antiperovskite Ca3NBi (Pm-3m) by PBEsol → νH 0.165, isotropic aggregate VP 5.035 km/s, shear sound speed (polycrystalline) 3.188 km/s, θD^el 368.2 K
zinc blende BeTe, +0.5% [111] uniaxial strain by PBEsol → νH 0.222, isotropic aggregate VP 4.739 km/s, shear sound speed (polycrystalline) 2.833 km/s, θD^el 332.5 K